hexagonal InV3C2 [P63/mmc] / PET-MAD-S 1.6 (machine-learned potential) / elastic constant C44: 115.0 GPa / Poisson's ratio (Hill average): 0.207 / longitudinal speed of sound in a polycrystal: 6.877 km/s / transverse speed of sound in a polycrystal: 4.179 km/s / elastic Debye temperature: 604.2 K
BaSrCl4 [R-3m] / SevenNet-l3i5 (machine-learned potential) / elastic constant C44: 14.02 GPa / Poisson's ratio (Hill average): 0.357 / longitudinal speed of sound in a polycrystal: 3.676 km/s / transverse speed of sound in a polycrystal: 1.734 km/s / elastic Debye temperature: 183.9 K
hexagonal InCu3Ag2 [P-62m] / PET-MAD-S 1.6 (machine-learned potential) / elastic constant C44: 35.33 GPa / Poisson's ratio (Hill average): 0.361 / longitudinal speed of sound in a polycrystal: 3.930 km/s / transverse speed of sound in a polycrystal: 1.832 km/s / elastic Debye temperature: 248.0 K
YMgLa2 [Fm-3m] / DFT-HSE06 / elastic constant C44: 35.05 GPa / Poisson's ratio (Hill average): 0.309
tetragonal AlCaLa2 [P4mm] / MACE-MPA-0 (machine-learned potential) / elastic constant C44: 27.46 GPa / Poisson's ratio (Hill average): 0.225 / longitudinal speed of sound in a polycrystal: 3.500 km/s / transverse speed of sound in a polycrystal: 2.086 km/s / elastic Debye temperature: 216.2 K
tetragonal Ti4C [I41/amd] / PET-OMAD-S (machine-learned potential) / elastic constant C44: 44.97 GPa / Poisson's ratio (Hill average): 0.315
trigonal Zn3Mg3S4Te2 [P3m1] / MACE-MPA-0 (machine-learned potential) / elastic constant C44: 6.38 GPa / Poisson's ratio (Hill average): 0.374 / longitudinal speed of sound in a polycrystal: 4.059 km/s / transverse speed of sound in a polycrystal: 1.823 km/s / elastic Debye temperature: 209.2 K
tetragonal In5As4Sb [I-4m2] / PET-OMAD-S+D3(BJ) (machine-learned potential) / elastic constant C44: 32.58 GPa / Poisson's ratio (Hill average): 0.315 / Vickers hardness (empirical estimate): 3.621 GPa / longitudinal speed of sound in a polycrystal: 3.913 km/s / transverse speed of sound in a polycrystal: 2.034 km/s / elastic Debye temperature: 221.8 K
RbCO3 [R-3c] / DFT-PBEsol / elastic constant C44: 6.11 GPa / Poisson's ratio (Hill average): 0.362 / longitudinal speed of sound in a polycrystal: 2.936 km/s / transverse speed of sound in a polycrystal: 1.365 km/s / elastic Debye temperature: 168.5 K
HfScZn2 [Fm-3m] / DFT-HSE06 / elastic constant C44: 89.33 GPa / Poisson's ratio (Hill average): 0.253 / longitudinal speed of sound in a polycrystal: 4.651 km/s / transverse speed of sound in a polycrystal: 2.673 km/s / elastic Debye temperature: 334.9 K
rhombohedral Li4BaAs2 [R-3m] / PET-OMat-S (machine-learned potential) / elastic constant C44: 23.35 GPa / Poisson's ratio (Hill average): 0.172 / longitudinal speed of sound in a polycrystal: 4.493 km/s / transverse speed of sound in a polycrystal: 2.829 km/s / elastic Debye temperature: 336.5 K
cubic LaAl2Ca [Fm-3m] / DFT-HSE06 / elastic constant C44: 54.40 GPa / Poisson's ratio (Hill average): 0.214 / longitudinal speed of sound in a polycrystal: 4.955 km/s / transverse speed of sound in a polycrystal: 2.988 km/s / elastic Debye temperature: 330.0 K
MgZn4Se3Te2 [R3m] / PET-MAD-S 1.6 (machine-learned potential) / elastic constant C44: 18.58 GPa / Poisson's ratio (Hill average): 0.297 / longitudinal speed of sound in a polycrystal: 4.034 km/s / transverse speed of sound in a polycrystal: 2.166 km/s / elastic Debye temperature: 243.7 K
tetragonal Al4InN3As2 [I-4m2] / PET-OMAD-S (machine-learned potential) / elastic constant C44: 74.25 GPa / Poisson's ratio (Hill average): 0.309 / Vickers hardness (empirical estimate): 8.052 GPa / longitudinal speed of sound in a polycrystal: 6.516 km/s / transverse speed of sound in a polycrystal: 3.427 km/s / elastic Debye temperature: 461.0 K
tetragonal ZnPt2Cu [I-4m2] / PET-OMat-S (machine-learned potential) / elastic constant C44: 47.44 GPa / Poisson's ratio (Hill average): 0.401 / longitudinal speed of sound in a polycrystal: 3.848 km/s / transverse speed of sound in a polycrystal: 1.564 km/s / elastic Debye temperature: 216.6 K
rhombohedral RhAcH6 [R-3m] / PET-OMat-S+D3(BJ) (machine-learned potential) / elastic constant C44: 38.37 GPa / transverse speed of sound in a polycrystal: 2.369 km/s / elastic Debye temperature: 371.1 K
rhombohedral VTaNb2C4 [R-3m] / MACE-MPA-0 (machine-learned potential) / elastic constant C44: 222.2 GPa / Poisson's ratio (Hill average): 0.257 / longitudinal speed of sound in a polycrystal: 8.030 km/s / transverse speed of sound in a polycrystal: 4.590 km/s / elastic Debye temperature: 686.5 K
trigonal Al2CuPt3 [P3m1] / EAM (force field) (remark: doubtful: it relaxed to a cell whose proportions differ from the given one's by over 8%) / elastic constant C44: 37.40 GPa / Poisson's ratio (Hill average): 0.373 / longitudinal speed of sound in a polycrystal: 4.160 km/s / transverse speed of sound in a polycrystal: 1.871 km/s / elastic Debye temperature: 257.0 K
rhombohedral SnMgAsSb [R3m] / DFT-PBEsol / elastic constant C44: 10.48 GPa / Poisson's ratio (Hill average): 0.321 / longitudinal speed of sound in a polycrystal: 3.625 km/s / transverse speed of sound in a polycrystal: 1.860 km/s / elastic Debye temperature: 198.6 K
YGaO2S [P4mm] / SevenNet-l3i5+D3(BJ) (machine-learned potential) / elastic constant C44: 33.71 GPa / Poisson's ratio (Hill average): 0.286 / longitudinal speed of sound in a polycrystal: 5.852 km/s / transverse speed of sound in a polycrystal: 3.203 km/s / elastic Debye temperature: 428.2 K
B4P2AsSb [R3m] / PET-OMat-S (machine-learned potential) / elastic constant C44: 104.5 GPa / Poisson's ratio (Hill average): 0.163 / Vickers hardness (empirical estimate): 16.92 GPa / longitudinal speed of sound in a polycrystal: 7.864 km/s / transverse speed of sound in a polycrystal: 4.989 km/s / elastic Debye temperature: 679.1 K
tetragonal VZrSb [I4/mmm] / PET-OMat-S (machine-learned potential) / elastic constant C44: 39.49 GPa / Poisson's ratio (Hill average): 0.332 / longitudinal speed of sound in a polycrystal: 4.969 km/s / transverse speed of sound in a polycrystal: 2.494 km/s / elastic Debye temperature: 309.3 K
rhombohedral MgLiP [R-3m] / PET-OMAD-S (machine-learned potential) / elastic constant C44: 35.48 GPa / Poisson's ratio (Hill average): 0.189 / longitudinal speed of sound in a polycrystal: 7.087 km/s / transverse speed of sound in a polycrystal: 4.388 km/s / elastic Debye temperature: 550.4 K
Sc2MgO4 [R3m] / MACE-MPA-0 (machine-learned potential) / elastic constant C44: 60.50 GPa / Poisson's ratio (Hill average): 0.323 / longitudinal speed of sound in a polycrystal: 7.742 km/s / transverse speed of sound in a polycrystal: 3.959 km/s / elastic Debye temperature: 569.6 K
Sc6TeSe12 [R-3] / SevenNet-0 (machine-learned potential) / elastic constant C44: 17.66 GPa / Poisson's ratio (Hill average): 0.381 / longitudinal speed of sound in a polycrystal: 3.980 km/s / transverse speed of sound in a polycrystal: 1.745 km/s / elastic Debye temperature: 201.0 K
hexagonal Sn3Cu2La [P6/mmm] / DFT-PBEsol / elastic constant C44: 2.54 GPa / Poisson's ratio (Hill average): 0.441
Y2CoPdC [P4/mmm] / PET-OMat-S (machine-learned potential) / elastic constant C44: 28.36 GPa / Poisson's ratio (Hill average): 0.303 / longitudinal speed of sound in a polycrystal: 5.210 km/s / transverse speed of sound in a polycrystal: 2.771 km/s / elastic Debye temperature: 353.0 K
rhombohedral Cd4MgS3Te2 [R3m] / MACE-MPA-0 (machine-learned potential) / elastic constant C44: 11.56 GPa / Poisson's ratio (Hill average): 0.353 / longitudinal speed of sound in a polycrystal: 3.611 km/s / transverse speed of sound in a polycrystal: 1.722 km/s / elastic Debye temperature: 185.6 K
tetragonal CdMgK2Sb2 [P-4m2] / PET-OMAD-S (machine-learned potential) / elastic constant C44: 11.10 GPa / Poisson's ratio (Hill average): 0.249 / longitudinal speed of sound in a polycrystal: 3.193 km/s / transverse speed of sound in a polycrystal: 1.846 km/s / elastic Debye temperature: 194.5 K
α-Ga2O3 [R-3c] / DFT-PBEsol / elastic constant C44: 80.21 GPa / Poisson's ratio (Hill average): 0.310 / longitudinal speed of sound in a polycrystal: 7.349 km/s / transverse speed of sound in a polycrystal: 3.853 km/s / elastic Debye temperature: 600.8 K [observed: Ga2O3 (C2/m): Debye temperature 738 K; Ga2O3 (β, C2/m): Poisson's ratio 0.295 (single crystal)]
trigonal Mg2SrPAs [P3m1] / PET-OMat-S (machine-learned potential) / elastic constant C44: 41.63 GPa / Poisson's ratio (Hill average): 0.204 / longitudinal speed of sound in a polycrystal: 5.502 km/s / transverse speed of sound in a polycrystal: 3.356 km/s / elastic Debye temperature: 380.0 K
trigonal TiSb2O6F2 [P-3] / SevenNet-l3i5+D3(BJ) (machine-learned potential) / elastic constant C44: 12.35 GPa / Poisson's ratio (Hill average): 0.274